DFT results

compound & space group & system & theory & remark & calculated band gap [eV] \\
\hline
CdInAlSe4 & I-4 & on the lattice of MgInAlSe4 & CAM-B3LYP & - & 4.88 \\
La$_{2}$Mg$_{5}$Si$_{3}$ & P4mm & - & HSE06 hybrid DFT & - & 0.00 \\
In$_{7}$P$_{3}$As$_{3}$Sb & Imm2 & - & evGW@r2SCAN & - & 0.61 \\
WSe$_{3}$O$_{12}$ & C2 & +2% axial strain along [001] at fixed cross-section & N12 & doubtful: the gap is so narrow that the bands may be crossed or inverted & 0.09 \\
ordered Mo$_{0.5}$W$_{0.5}$S$_{1.25}$Te$_{0.75}$ & P3m1 & - & PBEsol+SOC & doubtful: the gap is so narrow that the bands may be crossed or inverted & 0.02 \\
ErZnSn & P6$_{3}$/mmc & - & DFT (PBEsol) & - & 0.00 \\
Be$_{2}$Mg$_{3}$Se$_{2}$Te$_{3}$ & R3m & (0001)-plane biaxial strain: -2% & HSE06 hybrid DFT & - & 2.12 \\
C$_{7}$H$_{3}$ClN$_{2}$O$_{2}$ & P$\bar{1}$ & under 4.5 GPa pressure & DD-PBE0 & - & 4.43 \\
HgMg4S5 & I-4 & +4.5% uniaxial strain along [110], other dimensions held & HSE12 & - & 3.50 \\
BiGeSbTe4 & - & two-dimensional crystal, +2.4% equibiaxial in-plane strain & GW (G0W0 from PBE) & - & 0.54 \\
Pt3NiSe8 & R-3m & - & GFN1-xTB (tight binding) & - & 0.00 \\
C$_{20}$H$_{14}$N$_{2}$O$_{8}$ & P$\bar{1}$ & - & HSE06+D3(BJ) & - & 2.24 \\
Ta$_{2}$GaSi & P6$_{3}$/mmc & - & optB88-vdW & - & 0.00 \\
cubic CaVO$_{3}$ & Pm$\bar{3}$m & - & HSE06 hybrid DFT & - & 0.00 \\
Ta$_{2}$MoS$_{5}$Se & Cm & shear strain of +1.5% between the [100] and [010] directions & r2SCAN+D3(BJ)-ATM+SOC & - & 0.00 \\
Hf$_{3}$Ni$_{3}$Ge$_{2}$Si & P$\bar{6}$2m & - & MS-B86bl & - & 0.00 \\